DFT results

Within one-shot HSE06 on r2SCAN+rVV10 orbitals and geometries, an unsupported (001) nanosheet comprising 6 cationic layers of orthorhombic Pca21-HfO2 (polar c axis, Cl⁻ adsorption on the positive face and H⁺ adsorption on the negative face, 1 of each per 26 Å² surface cell) (remark: this method missed its lab check; sensitive to the arrangement of H; the k-mesh can miss a band edge) is found to have an ionization energy (IE) from the bulk VBM at the face with positive polarization charge of 8.03 eV and an ionization energy from the bulk VBM at the negative polar surface of 7.64 eV.
Within ωB97M-V//ωB97X-D3(BJ), gaseous HfCl(NMe2) (name: chloro(dimethylamido)hafnium) (remark: the spin-orbit correction may lower a closed shell slightly too much) is found to have a ground-state spin multiplicity (2S + 1) of 1.
gaseous PtMe2(cod)⁻ (doublet, anion of: (1,5-cyclooctadiene)dimethylplatinum) was studied in ωB97X-D3(BJ) (remark: more diffuse functions might bind the anion more; the ion is at best metastable), where its shortest distance from the central platinum atom to a ligand carbon atom equals 2.100 Å, its longest Pt–C distance from the central atom to a ligand equals 2.186 Å, its C–Pt–C valence angle equals 86 degrees and its C-Pt-cod angle equals 137 degrees.
The removal of one surface atom as InBr3(g) on bromine-modified amorphous InGaZnO4 (bare starting surface, 3.4 substitutions/nm², each replacing one O with 2 Br) (surface area of 1.16 nm² per cell) was studied in rev-vdW-DF2//r2SCAN+rVV10 (remark: not checked against measurements; a rebuilt layer, which a real surface needn't reach; an upper bound; one patch of a glass that a learned potential made), where its ΔE_removal at the most favorable site found, with any ligands drawn from the surface equals 3.58 eV.
gaseous Rh(hfac)(C2H4)2 (name: bis(ethylene)(hexafluoroacetylacetonato)rhodium) was studied in ωB97M-V//ωB97X-D3(BJ), where its energy of the relaxed cation relative to the cation at the neutral geometry equals -0.30 eV and its E(anion//anion) − E(anion//neutral) equals -0.37 eV.
Within HSE06 on r2SCAN geometries, an O atom (bonded to 4 In; 3.85 Å from the defect) at interstitial H (charge -1; as a hydroxyl; nearest metals In at 2.6 Å, Ga at 2.7 Å, In at 2.7 Å, In at 3.1 Å and Zn at 3.2 Å) in amorphous In-Ga-Zn oxide (In:Ga:Zn = 10:1:1) (remark: such values missed their lab check; a learned potential made the glass; metals trap two of the electrons, and in HSE06 such forms are almost never as stable as charge +1; includes a lasting rearrangement of the glass) is found to have a NQCC C_Q for ¹⁷O of -1.85 MHz.
Within scalar-relativistic Hartree-Fock, a pair of neutral Pd and W atoms in vacuum (ΔE = E_pair − ΣE_atom, lowest electronic state identified) (remark: not checked against measurements) is found to have a V(r = 0.4 Å) of 7672.6 eV, a V(r = 0.45 Å) of 5306.7 eV, a V(r = 0.5 Å) of 3743.6 eV, a V(r = 0.6 Å) of 2012.0 eV, a V(r = 0.7 Å) of 1150.1 eV and a V(r = 0.8 Å) of 670.2 eV.
A Nb(Pt) center in Pt was studied in RPBE (remark: the same calculation in PBEsol missed its lab check), where its relaxation volume equals 1.3 Å^3, its rate of change of formation energy with (111) in-plane biaxial tensile strain equals -14 meV/% and its dE_f/dε (uniaxial stress ∥ [100], tensile ε > 0) equals -3 meV/%.
gaseous InMe2(PH3) (name: dimethyl(phosphine)indium) was studied in ωB97X-D3(BJ), where its Hirshfeld partial charge on indium equals 0.24 e, its Hirshfeld partial charge on each Me ligand equals -0.21 e, its Hirshfeld partial charge on the phosphine ligand equals 0.19 e, its integrated spin density on the In atom (Hirshfeld partitioning) equals 0.69, its Hirshfeld spin population ρ_spin of each coordinated methyl group equals 0.11 and its Hirshfeld spin population (N_α − N_β) of the phosphine moiety equals 0.09.
F2/Ru(0001), clean surface (coverage 0.99 per nm², reacted: split into 2 × F (on Ru), 1 F-F bond opened) was studied in RPBE (remark: the same calculation in r2SCAN+rVV10 missed its lab check), where its adsorption energy with surface reaction, referenced to the gas-phase molecule (exothermic negative) equals -5.59 eV.
H2S on β-Si3N4(10-10) with surface coverages of 4.5 NH2/nm² and 4.5 NH/nm² (molecularly adsorbed at 0.76 per nm²) was studied in ωB97M-V//r2SCAN+rVV10 (remark: not checked against measurements), where its E_slab+ads − E_slab − E_ads,free equals -0.38 eV.
Within optB88-vdW//r2SCAN+rVV10, the reaction O-H* + MoO2Br2 → O-MoO2Br* + HBr at a full inhibitor layer of aniline (bound by aniline + OH* → C6H6N* + H2O; 4.5 per nm²) on amorphous Al2O3 with 7.2 OH per nm² (1.11 nm² cell) (remark: not checked against measurements; one patch of a glass that a learned potential made; the slab has a lower form; the top may be a constrained point on the way into the layer) is found to have a transition-state energy referenced to the reactants at infinite separation of 1.26 eV and a transition-state destabilization by the inhibitor (positive if raised), inhibited minus uninhibited surface at their respective best sites of 2.21 eV.
Within r2SCAN+rVV10, the reaction SiH2(g) + H* → SiH3* (insertion in a surface bond) at a surface C atom on hydrogen-terminated 4H-SiC(000-1) surface (A = 0.98 nm² per surface cell) is found to have a transition-state interatomic distance of the Si–C bond made in the reaction of 2.26 Å, a transition-state interatomic distance of the Si–H bond made in the reaction of 1.53 Å, a TS bond length of the C–H bond that is cleaved of 1.47 Å and a lower-bound estimate of the transition structure's imaginary frequency of 1071 cm^-1.
Within optB88-vdW//rev-vdW-DF2, AlH(CH3)2Cl* dissociation to Al(CH3)2Cl* + H* on the Al3Sc(111) surface exposing both Al and Sc (remark: the same calculation in rev-vdW-DF2 missed its lab check) is found to have an E_TS − E_IS, with the adsorbed reactant as initial state of 0.12 eV.
Within LAK with a full core hole on r2SCAN geometries, an O atom (of a hydroxyl; neighbours Ga at 1.99 Å (which has 4 O), Zn at 2.03 Å (4 O), Zn at 2.15 Å (4 O); H at 0.969 Å; 0.97 Å from the defect) at interstitial H (charge +1; as a hydroxyl; nearest metals Ga at 2.4 Å, Zn at 2.4 Å, Zn at 2.6 Å, Ga at 3.2 Å and Zn at 3.4 Å) in amorphous indium gallium zinc oxide with an atomic ratio of In:Ga:Zn = 1:3:6 (broadening width 1 eV, energies corrected to reproduce the experimental peak in ZnO) (remark: not checked against measurements; a learned potential made the glass) is found to have a σ_peak (O K-edge absorption, 1st of 4 peaks) of 1.10 Mb, an O K-edge XANES peak height (absolute cross section, 2nd of 4 peaks) of 1.09 Mb, an oxygen K-edge X-ray absorption cross section at peak 3 of 4 of 1.04 Mb and an O K-edge NEXAFS peak height (absolute cross section, 4th of 4 peaks) of 0.49 Mb.
The reaction BH* → B* + H* (decomposition of an adsorbed fragment; the group's H moves to a surface Ge atom that is bonded to its site) bridging neighbouring atoms of two dimers in one row (Si and Si) on otherwise clean Si0.5Ge0.5(001)-(2×1) coherently strained to Si (−2.0% strain) (A = 2.36 nm² per surface cell) was studied in r2SCAN+rVV10 (remark: this method missed its lab check on barriers; one random arrangement of the alloy; the reference surface relaxed to a lower form; the surface rearranged as it relaxed), where its energy barrier equals 2.05 eV and its activation energy of the reverse reaction equals 1.43 eV.
Within transition-state theory on r2SCAN+rVV10, tricarbonyl(cycloheptatriene)molybdenum adsorbed on a full inhibitor layer of ethanol (bound by EtOH → C2H5O* + ½ H2; 5.9 per nm²) on bare Mo(110) surface (A = 1.54 nm² per cell) (remark: not checked against measurements; it binds more strongly between the inhibitors; with estimated vibrations) is found to have a log10 k_des (k_des in s⁻¹) for desorption of the intact molecule at 150 °C of 12.5.
Within rev-vdW-DF2, CH2C(C)O(ads) on Rh(111) is found to have a net charge of the adsorbed species by Bader analysis of -0.66 e, a ΔΦ (after minus before adsorption) at one adsorbate per 1.01 nm² of -0.13 eV and an upper end of the adsorbate's harmonic vibrational spectrum of 3123 cm^-1.
Within r2SCAN, the P6₃mc phase of GaN with 2.08% of its gallium atoms replaced by silicon (9.2×10²⁰ cm⁻³) (neutral dopants in a periodic supercell, undoped r2SCAN lattice parameters, without SOC) (remark: not checked against measurements) is found to have a no. of mobile electrons per dopant atom of 1.
Within ωB97X-D3(BJ), the gas-phase reaction HN(CH3)2 + cyclo[OSiH2OSiH2] → CH3N(CH3)SiH2OSiH2OH (second reactant: a molecular model of a siloxane ring of two Si; surface modeled: silica) is found to have a partial charge on the reaction-site silicon of the product (Hirshfeld) of 0.43 e.
Ge on Ga's site in wurtzite GaN (P63mc) (charge +1, atom: N with 1 Ge at 1.88 Å and 3 Ga at 1.99 to 2.00 Å, 1.9 Å from the defect) was studied in PBEsol ΔSCF on r2SCAN geometries (remark: such values missed their lab check), where its N 1s core-level binding energy shift from the defect-free crystal equals 0.90 eV.
the gas-phase proton-transfer reaction RhF6 + HI → RhF5I + HF was studied in PW6B95-D3(BJ)//ωB97X-D3(BJ) (remark: the same calculation in ωB97M-V missed its lab check on activation energies), where its transition-state enthalpy at 298 K (relative to the separated reactants, quartet path, step 2 of 2) equals -143.0 kJ/mol.
Within rev-vdW-DF2, the band of the Si-O stretch of O bonded to Hf and Si (mixed with the antisymmetric Hf-O stretch of O bonded to Hf and Si; the 3rd highest in wavenumber of 3 such; one mode per cell) at the reacting site after the step O-H* + (O)2HfCl2* → (O)3HfCl* + HCl (earlier: HfCl4 binds at O-H and loses Cl as HCl, then the grafted group loses Cl as HCl to another O-H) on OH-terminated amorphous SiO2 (4.1 OH nm⁻²) (in-plane cell area of 1.5 nm²) (remark: one small patch, and a learned potential made the glass; the product may have lower forms) is found to have a mean bond length ⟨r⟩ of the stretching bonds of 1.639 Å.
Within rev-vdW-DF2, CH4 adsorbed on Si-terminated ZrSi2(021) (axes c < a < b) is found to have a C–H bond length in the adsorbate of 1.10 Å.
the reaction WOCl3* → WOCl2* + Cl* on Si-terminated tetragonal WSi2(112) was studied in harmonic transition-state theory on optB88-vdW//rev-vdW-DF2 (remark: the same calculation in rev-vdW-DF2 missed its lab check on barriers; the surface itself rearranges), where its log10 of the forward rate coefficient in s⁻¹ at 200 °C equals 11.9, its log10 of the forward rate coefficient in s⁻¹ at 300 °C equals 12.0 and its log10 of the forward rate coefficient in s⁻¹ at 400 °C equals 12.2.
Within r2SCAN, an In atom (bonded to 6 O; 3.92 Å from the defect) at interstitial H (charge +1; as a hydroxyl; nearest metals Ga at 2.5 Å, Zn at 2.7 Å, In at 2.8 Å, Ga at 3.4 Å and Ga at 3.4 Å) in amorphous In-Ga-Zn oxide (In:Ga:Zn = 1:3:2) (remark: such values missed their lab check, which had only other elements; a learned potential made the glass) is found to have a C_Q (e²qQ/h) of ¹¹⁵In of 336 MHz and a quadrupolar asymmetry parameter η_Q of 0.24.
Zr-substituted polar orthorhombic HfO2 (75% of cation sites) with plane-by-plane dopant filling of adjacent cation planes normal to the Pca2_1 c axis (Zr24Hf8O64 supercell, cell shape and volume relaxed to zero stress) was studied in r2SCAN+rVV10 (remark: not checked against measurements), where its average high-frequency dielectric constant ε_∞ equals 4.98.
Within rev-vdW-DF2//r2SCAN+rVV10, H2O2 adsorbed on hydroxylated anatase TiO2(001), with 4.7 terminal OH per nm² (coverage 0.78 per nm², intact) (remark: not checked against measurements; the real surface's reconstruction is left out) is found to have an E_slab+ads − E_slab − E_ads,free of -0.61 eV.
4% biaxially tensile-strained free-standing ML 2H-WSe2 containing one W_Se defect was studied in r2SCAN+rVV10 (remark: such values missed their lab check), where its (+2/+1) level relative to the valence band maximum equals -0.64 eV, its (+2/+1) level's depth below the conduction band minimum equals 1.76 eV, its absolute (+2/+1) transition level (vacuum level = 0) equals -6.04 eV, its (+1/0) level relative to the valence band maximum equals 0.18 eV, its (+1/0) level's depth below the conduction band minimum equals 0.93 eV and its absolute (+1/0) transition level (vacuum level = 0) equals -5.22 eV.
the reaction IrOBr4⁺(g, rearranged) → IrBr4(g) + O⁺(g) was studied in ωB97M-V//ωB97X-D3(BJ) (remark: not checked against measurements; a ground state's spin is unsure), where its ΔE of dissociation at 0 K equals 7.50 eV.
Within ωB97X-D3(BJ), the initial complex of ScCl3 with Al(CH3)3 on the gas-phase ligand-exchange pathway to Sc(CH3)Cl2 + Al(CH3)2Cl (multiplicity: singlet) is found to have an interatomic distance R(Sc-Cl) for the bond cleaved during the reaction of 2.29 Å, a MBO of the Sc–Cl bond that breaks in the reaction of 1.05, an interatomic distance R(Al-C) for the bond cleaved during the reaction of 1.99 Å, a MBO of the Al–C bond that breaks in the reaction of 0.90, a scandium–carbon distance for the bond that the reaction forms of 2.43 Å and a scandium-carbon bond order from Mayer analysis for the bond that the reaction forms of 0.47.
An Al(Sn) center in rutile SnO2 ([defect] = 1×10²⁰ cm⁻³, q = -1, ignoring scattering from mobile carriers) was studied in PBEsol (partly with r2SCAN force constants) + T-matrix and Boltzmann transport (remark: the same calculation in r2SCAN missed its lab check on dopants that give free carriers; the defect's scattering is probably a little low), where its defect contribution to the mean phonon scattering rate at 1.5 THz equals 1.1 ns⁻¹, its defect contribution to the mean phonon scattering rate at 2 THz equals 3.4 ns⁻¹, its defect contribution to the mean phonon scattering rate at 3 THz equals 22 ns⁻¹, its defect contribution to the mean phonon scattering rate at 4 THz equals 42 ns⁻¹, its defect contribution to the mean phonon scattering rate at 6 THz equals 69 ns⁻¹ and its defect contribution to the mean phonon scattering rate at 8 THz equals 110 ns⁻¹.